palladium germanide (Pd$_5$Ge) [No. 155], constrained to the Pd$_5$Sn lattice
functional: r2SCAN
remark: without LO-TO splitting
highest optical phonon frequency at Γ: 193 cm^-1

lanthanum yttrium oxide (La$_4$Y$_2$O$_9$) [No. 156]
functional: PET-OMAD-S (machine-learned potential)
remark: without LO-TO splitting
highest optical phonon frequency at Γ: 514 cm^-1

titanium nitride (Ti$_2$N) [No. 194]
functional: HSE12s+SOC
remark: without LO-TO splitting
highest optical phonon frequency at Γ: 497 cm^-1

H$_5$NBr$_2$ [No. 44], at 6 gigapascals
functional: rVV10
remark: without LO-TO splitting
highest optical phonon frequency at Γ: 3156 cm^-1

CdHg3Zn4S8 [P3m1]
functional: r2SCAN
remark: without LO-TO splitting
highest optical phonon frequency at Γ: 335 cm^-1

Co$_5$Ga intermetallic [No. 65]
functional: MACE-MPA-0 (machine-learned potential)
remark: without LO-TO splitting
highest optical phonon frequency at Γ: 233 cm^-1

hafnium nitride (Hf$_3$N$_4$) [No. 62]
functional: PBEsol
remark: without LO-TO splitting
highest optical phonon frequency at Γ: 786 cm^-1

ScSbSe [No. 129], +4.5% [001] uniaxial strain, lateral dimensions fixed
functional: r2SCAN
remark: without LO-TO splitting
highest optical phonon frequency at Γ: 242 cm^-1

copper tin sulfide (Cu$_2$SnS$_3$) [No. 44], under biaxial strain of -2% in the (001) plane
functional: PBEsol
remark: without LO-TO splitting
highest optical phonon frequency at Γ: 349 cm^-1

chalcopyrite CuBSe$_2$
functional: r2SCAN
remark: without LO-TO splitting
highest optical phonon frequency at Γ: 579 cm^-1

D0a NbNi$_3$, uniaxially strained by +1% along [010]
functional: r2SCAN
remark: without LO-TO splitting
highest optical phonon frequency at Γ: 265 cm^-1

BaYAgS$_2$Se [No. 63]
functional: PBEsol
remark: without LO-TO splitting
highest optical phonon frequency at Γ: 273 cm^-1

RuO4 [C2/c], at 6 GPa
functional: rev-vdW-DF2
remark: without LO-TO splitting
highest optical phonon frequency at Γ: 966 cm^-1

Pt2CuAl2 [P3m1]
functional: PBEsol
remark: without LO-TO splitting
highest optical phonon frequency at Γ: 355 cm^-1

V$_5$Mo$_2$ intermetallic [No. 139], at 5 gigapascals
functional: PBEsol
remark: without LO-TO splitting
highest optical phonon frequency at Γ: 306 cm^-1

CoNi$_2$Cd$_3$ intermetallic [No. 123], constrained to the CoNi$_2$Ga$_3$ lattice
functional: PBEsol
remark: without LO-TO splitting
highest optical phonon frequency at Γ: 324 cm^-1